Simulation summary

Crystal & Space group & Case & Functional & Remark & Result \\
\hline
Sc$_{4}$As$_{3}$S & Cmmm & +2% biaxial strain in the (001) plane & MS-PBEl & - & density of states within about 0.2 eV of the Fermi level 0.232 states/eV per atom \\
TaMoSi & P-62m & - & PBEsol & - & density of states within about 0.2 eV of the Fermi level 0.354 states/eV per atom; shear modulus (Hill average) 129.4 GPa; Young's modulus (Hill average) 330.2 GPa; elastic constant C11 413.2 GPa; elastic constant C12 165.5 GPa; elastic constant C13 173.0 GPa \\
Ag$_{5}$Sn & R32 & - & PBEsol & - & density of states within about 0.2 eV of the Fermi level 0.267 states/eV per atom \\
InBSb$_{2}$ & P$\bar{4}$m2 & -0.8% uniaxial strain along [001] & WC & - & density of states within about 0.2 eV of the Fermi level 0.129 states/eV per atom \\
HfPdAgCd & F$\bar{4}$3m & - & PBEsol & - & density of states within about 0.2 eV of the Fermi level 0.614 states/eV per atom; mean Fermi velocity 4.752 10⁵ m/s; shear modulus (Hill average) 35.36 GPa; Young's modulus (Hill average) 97.96 GPa; elastic constant C11 158.1 GPa; elastic constant C12 133.9 GPa \\
TiHfSb & I4mm & on the lattice of TiNbSb & PBEsol & - & density of states within about 0.2 eV of the Fermi level 0.923 states/eV per atom; mean Fermi velocity 2.652 10⁵ m/s; Drude plasma energy (mean over directions) 3.449 eV; Drude plasma energy (in the basal plane) 2.945 eV; Drude plasma energy (along c) 4.282 eV; resistivity times mean free path, ρλ (mean over directions) 12.75 10⁻¹⁶ Ω m² \\
TaPt & P4/nmm & +3% biaxial strain in the (100) plane & r²SCAN & - & density of states within about 0.2 eV of the Fermi level 0.439 states/eV per atom; mean Fermi velocity 5.986 10⁵ m/s; energy relative to the unstrained cell 20.77 meV/atom; mean in-plane stress, positive in tension 6.045 GPa \\
Hf$_{2}$TaN$_{2}$ & R3m & - & HSE06 & - & density of states within about 0.2 eV of the Fermi level 0.260 states/eV per atom \\
Ta$_{2}$NbIr & Ama2 & - & r2SCAN+D3(BJ)-ATM & - & density of states within about 0.2 eV of the Fermi level 0.447 states/eV per atom \\
SrMgSi & P42/mmc & - & PBEsol & - & density of states within about 0.2 eV of the Fermi level 0.245 states/eV per atom; elastic constant C11 64.82 GPa; elastic constant C12 32.33 GPa; elastic constant C13 15.96 GPa; elastic constant C33 67.73 GPa; elastic constant C44 -9.26 GPa \\
V$_{2}$O & P$\bar{3}$m1 & on the lattice of Ti2O & LDA & - & density of states within about 0.2 eV of the Fermi level 1.190 states/eV per atom; mean Fermi velocity 3.112 10⁵ m/s \\
TeSe$_{3}$ & R$\bar{3}$c & - & optB88-vdW & doubtful & density of states within about 0.2 eV of the Fermi level 0.564 states/eV per atom \\
MnInAl & P42/mmc & - & PBEsol & not the ground state & density of states within about 0.2 eV of the Fermi level 0.508 states/eV per atom; spin polarisation near the Fermi level -7.18 %; shear modulus (Hill average) 58.62 GPa; Young's modulus (Hill average) 144.9 GPa; elastic constant C11 191.5 GPa; elastic constant C12 12.36 GPa \\
CsN$_{2}$ & I4/mmm & on the lattice of CsO2 & r²SCAN & - & density of states within about 0.2 eV of the Fermi level 0.580 states/eV per atom; mean Fermi velocity 4.198 10⁵ m/s; Drude plasma energy (mean over directions) 3.693 eV; Drude plasma energy (in the basal plane) 3.291 eV; Drude plasma energy (along c) 4.388 eV; resistivity times mean free path, ρλ (mean over directions) 17.41 10⁻¹⁶ Ω m² \\
Hf$_{2}$InN & R3m & - & AM05 & - & density of states within about 0.2 eV of the Fermi level 0.360 states/eV per atom; mean Fermi velocity 4.875 10⁵ m/s; energy relative to the P63/mmc structure 14.91 meV/atom \\
CuAl & P4$_{2}$/mmc & on the lattice of AgAl & HSE06 & - & density of states within about 0.2 eV of the Fermi level 0.270 states/eV per atom \\